DFT results

## CsRbPdSe2 [Imm2]
PBEsol results
energy difference ΔE with respect to the C2/m arrangement having 71% dissimilar-atom pairs: 0.451 meV/atom